Calculated properties

crystal & space group & case & theory & remark & dilatation ΔV/V [%] \\
\hline
Au7Ag3Sn2Bi3 & P3m1 & at 1.5 GPa & PBE & - & -1.990 \\
AgCuAl & P3m1 & at a pressure of 6 GPa & r2SCAN & - & -4.485 \\
SnSi7 & R3 & at a pressure of 1.5 GPa & PBEsol & - & -1.787 \\
CuSnAl2S5 & P3m1 & at 2 GPa & rev-vdW-DF2 & - & -3.557 \\
InGaAl2N4 & P-6m2 & at 4 GPa & r2SCAN & - & -2.165 \\
TaTiC2 & P4/mmm & at a pressure of 10 GPa & PBEsol & - & -3.006 \\
Ba2HfZrTe6 & P-3m1 & at a pressure of 2 GPa & PBE & - & -5.416 \\
Sr2TiNbO6 & P4/mmm & at a pressure of 8 GPa & PBE & - & -4.175 \\
BaSrTi2Se6 & P4/mmm & at a pressure of 2 GPa & PBE & - & -3.035 \\
Ca2LaCP & P4mm & at 4 GPa & r2SCAN & doubtful: the cell's symmetry or starting geometry may have kept it from a lower structure & -11.45 \\
BiSbTe3 & R3m & at 8 GPa & PBEsol & - & -12.30 \\
CrMnSe2 & P-3m1 & at a pressure of 5 GPa & PBE & not the ground state & -6.590 \\
Cu6SeS5 & P3m1 & at a pressure of 1.5 GPa & PBE & - & -1.885 \\
LaScAl2O6 & P4/mmm & at 20 GPa & PBE & - & -8.160 \\
Ge2Sn3Si3 & R3m & at a pressure of 1 GPa & PBEsol & - & -1.526 \\
GaBNSb & R3m & at a pressure of 3 GPa & PBEsol & - & -2.591 \\
AlB2N3 & P3m1 & at a pressure of 3 GPa & rev-vdW-DF2 & - & -8.669 \\
HfTiN2 & P4/mmm & at 5 GPa & PBEsol & - & -1.651 \\
1T-hafnium(IV) selenide & - & at a pressure of 2 GPa & PBE+D3(BJ) & - & -4.811 \\
BaPbSn2O6 & P4/mmm & at a pressure of 10 GPa & PBEsol & - & -5.439 \\
VTa2NbN4 & P3m1 & at a pressure of 4.5 GPa & r2SCAN & - & -1.764 \\
HfWVC3 & P-3m1 & at a pressure of 15 GPa & PBE & - & -4.519 \\
Co5Ni2SiGe3 & P-6m2 & at a pressure of 12 GPa & PBEsol & - & -5.166 \\
Cd2SSe & P4/mmm & at 8 GPa & LDA & - & -7.506 \\